DFT results

Q: What does DFT-r2SCAN give for LaRh₂Si (space group Cmcm, orthorhombic)?
A: The L* (CIELAB colour) is 77, the a* value is 0.00, the b* (CIELAB color) is 1 and the chroma (C*ab) is 1.

Q: What does DFT-r2SCAN give for Pd₅AlTe (space group P4/mmm, tetragonal)?
A: The L* (CIELAB colour) is 84, the a* value is 1, the b* (CIELAB color) is 6 and the chroma (C*ab) is 6.

Q: What does DFT-r2SCAN give for SrYSi₃ (space group Cmcm, orthorhombic)?
A: The L* (CIELAB colour) is 77, the a* value is 1, the b* (CIELAB color) is 7 and the chroma (C*ab) is 7.

Task: estimate the DFT-r2SCAN result for Pd₆AuIn (space group P-6m2, hexagonal).
Answer: L* (CIELAB colour) 81, a* value 1, b* (CIELAB color) 6 and chroma (C*ab) 6